DFT results

With r2SCAN+rVV10, we obtain for Cs<sub>12</sub>O<sub>3</sub>Te<sub>2</sub> (No. 11) (remark: the magnetic order is undecided) a maximum atomic magnetic moment μ<sub>max</sub> of 0.02 μ_B, a magnetic polarization J of 0.02 T and an absolute spin polarisation at the Fermi level of 64 %.
With r²SCAN, we obtain for Ag<sub>3</sub>CrF<sub>6</sub> (No. 15) (remark: the magnetic order is undecided) a maximum atomic magnetic moment μ<sub>max</sub> of 2.40 μ_B, a magnetic polarization J of 0.26 T and a ferromagnetic stabilization energy relative to the lowest competing magnetic order of 0.0 meV per magnetic atom.
With r²SCAN, we obtain for SrLa<sub>9</sub>Al<sub>2</sub>N<sub>8</sub> (No. 99) (remark: the magnetic order is undecided) a maximum atomic magnetic moment μ<sub>max</sub> of 0.07 μ_B, a magnetic polarization J of 0.03 T and an absolute spin polarisation at the Fermi level of 2 %.
With r²SCAN, we obtain for FeCo<sub>2</sub> (No. 69) a maximum atomic magnetic moment μ<sub>max</sub> of 2.86 μ_B, a magnetic polarization J of 2.27 T, an absolute spin polarisation at the Fermi level of 66 % and a ferromagnetic stabilization energy relative to the lowest competing magnetic order of 104 meV per magnetic atom.
With r²SCAN, we obtain for Fe<sub>3</sub>Pt<sub>2</sub>Al (No. 10) (remark: the magnetic order is undecided) a maximum atomic magnetic moment μ<sub>max</sub> of 3.19 μ_B, a magnetic polarization J of 1.31 T, an absolute spin polarisation at the Fermi level of 45 % and a ferromagnetic stabilization energy relative to the lowest competing magnetic order of 2 meV per magnetic atom.
With r²SCAN, we obtain for Sr<sub>5</sub>Ir<sub>16</sub>O<sub>32</sub> (No. 8) (remark: the magnetic order is undecided) a maximum atomic magnetic moment μ<sub>max</sub> of 0.22 μ_B, a magnetic polarization J of 0.00 T, an absolute spin polarisation at the Fermi level of 3 % and a ferromagnetic stabilization energy relative to the lowest competing magnetic order of 0.0 meV per magnetic atom.
With r2SCAN+U+rVV10, we obtain for Fe<sub>7</sub>Si<sub>3</sub>O<sub>10</sub>(OH)<sub>8</sub> (No. 1) (remark: the magnetic order is undecided) a maximum atomic magnetic moment μ<sub>max</sub> of 4.01 μ_B, a magnetic polarization J of 0.64 T and a ferromagnetic stabilization energy relative to the lowest competing magnetic order of -26 meV per magnetic atom.
Calculations on Mn<sub>3</sub>Fe (No. 47) with r²SCAN yield a maximum atomic magnetic moment μ<sub>max</sub> of 3.63 μ_B, a magnetic polarization J of 1.22 T and an absolute spin polarisation at the Fermi level of 34 %.
Calculations on Sc2TaAgC2 (P63/mmc) with r²SCAN (remark: the magnetic order is undecided) yield a maximum atomic magnetic moment μ<sub>max</sub> of 0.06 μ_B, a magnetic polarization J of 0.06 T, an absolute spin polarisation at the Fermi level of 17 % and a ferromagnetic stabilization energy relative to the lowest competing magnetic order of 2 meV per magnetic atom.
With r2SCAN+U, we obtain for Sr<sub>2</sub>MnSbO<sub>6</sub> (No. 87) a maximum atomic magnetic moment μ<sub>max</sub> of 3.34 μ_B, a magnetic polarization J of 0.37 T and a ferromagnetic stabilization energy relative to the lowest competing magnetic order of 8 meV per magnetic atom.
With r²SCAN, we obtain for CrV<sub>3</sub>O<sub>9</sub> (No. 15) a maximum atomic magnetic moment μ<sub>max</sub> of 2.29 μ_B, a magnetic polarization J of 0.00 T and a ferromagnetic stabilization energy relative to the lowest competing magnetic order of -5 meV per magnetic atom.
Calculations on GdTi4C2O4 (Cmcm) with r²SCAN (remark: the magnetic order is undecided) yield a maximum atomic magnetic moment μ<sub>max</sub> of 6.85 μ_B, a magnetic polarization J of 0.68 T, an absolute spin polarisation at the Fermi level of 4 % and a ferromagnetic stabilization energy relative to the lowest competing magnetic order of 0.0 meV per magnetic atom.